Computed values

[HSE] tetragonal ScHfN2(110) slab [P4/mmm, tetragonal], 9.0 Å thin film (remark: doubtful: it includes the strain energy of another functional's geometry): surface energy = 1.49 J m⁻²
[PET-MAD-S 1.6 (machine-learned potential)] trigonal Ba3Se2Po(11-20) slab [P-3m1, trigonal], 9.5 Å thin film: surface energy = 0.60 J m⁻²
[HSE] trigonal La3As2S(10-10) slab [P-3m1, trigonal], 11.1 Å thin film (remark: doubtful: it includes the strain energy of another functional's geometry): surface energy = 1.58 J m⁻²
[BEEF-vdW] tetragonal V5Pt4Ni(101) slab [P4/mmm, tetragonal], 10.5 Å thin film (remark: doubtful: it includes the strain energy of another functional's geometry): surface energy = 2.58 J m⁻²
[PBEsol+SOC] AlAs(110) slab, 10.0 Å thin film (remark: doubtful: it includes the strain energy of another functional's geometry): surface energy = 0.82 J m⁻²
[GGA-PBEsol] WSi2C3 [I-4m2], (100) surface, 6.2 Å film: surface energy = 2.04 J m⁻²
[GGA-PBEsol] orthorhombic RbBa2TaO5(100) slab [Immm, orthorhombic], 4.0 Å thin film: surface energy = 0.44 J m⁻²
[MACE-MPA-0 (machine-learned potential)] Al3PAsSb [C2221], (110) surface, 11.0 Å film: surface energy = 0.97 J m⁻²
[LDA] CrRuIrGa [F-43m], (110) surface, 8.4 Å film (remark: not the ground state; doubtful: it includes the strain energy of another functional's geometry): surface energy = 2.69 J m⁻²
[r²SCAN] monoclinic TiAl5(100) slab [C2/m, monoclinic], 11.7 Å thin film: surface energy = 1.08 J m⁻²
[GGA-PBEsol] triclinic Na3LiWO5(100) slab [P-1, triclinic], 10.4 Å thin film: surface energy = 0.88 J m⁻²
[r2SCAN+SOC] tetragonal Pd4Te(110) slab [P-42_1c, tetragonal], 7.6 Å thin film (remark: doubtful: it includes the strain energy of another functional's geometry): surface energy = 1.18 J m⁻²
[r²SCAN] orthorhombic Sc3Rh(100) slab [Pnma, orthorhombic], 9.8 Å thin film: surface energy = 1.52 J m⁻²
[SevenNet-l3i5+D3(BJ) (machine-learned potential)] BaSrPt [F-43m], (110) surface, 5.3 Å film: surface energy = 0.37 J m⁻²
[r²SCAN] Zr3Rh2PdAl3 [P-62m], (10-10) surface, 6.2 Å film: surface energy = 2.16 J m⁻²
[HSE] rhombohedral Pt3Cu4(11-20) slab [R3m, rhombohedral], 6.7 Å thin film (remark: doubtful: it includes the strain energy of another functional's geometry): surface energy = 1.85 J m⁻²